With MACE-MPA-0 (machine-learned potential), we obtain for cubic PbLi₂Dy (space group Fm-3m) a formation energy per atom of -0.3 eV per atom.

With DFT (r2SCAN), we obtain for tetragonal Mg₂SnZn₂Se₅ (space group I4mm) a cell volume per atom of 21 Å³ per atom.

Calculations on triclinic Ni₂Pt₃Fe (space group P-1) (C2/m configuration) with hybrid DFT (HSE06) yield a net spin moment of 1.1 μB/atom.

Calculations on Cu5Zn4Pb (space group P4/mmm) with HISS yield a density of electronic states g(E) within roughly 0.2 eV on either side of the Fermi level of 0.223 states/eV per atom.

Calculations on orthorhombic ordered Mg₀.₅Cd₀.₅Te (space group Amm2) (+1% [010] uniaxial strain) with PET-OMAD-S (machine-learned potential) yield a cell volume per atom of 34 Å³ per atom.

Calculations on rhombohedral SnSTe (space group R-3m) with rev-vdW-DF2 yield a crystallographic density D_x of 5.769 g/cm³, a mean nearest-neighbor separation of 2.764 Å, a cell parameter a of 3.888 Å, a c-axis length of 36.72 Å and an average of the 3 shortest interatomic distances from the Sn site of 2.659 Å.

Calculations on monoclinic NbTaK₂O₆ (space group Cm) with DFT (PBEsol) (remark: doubtful) yield a hole effective mass (harmonic mean over directions) of 1.440 m_0.

With DFT (PBEsol), we obtain for Ag4Pb (space group C2/m) a formation energy per atom of 0.1 eV per atom.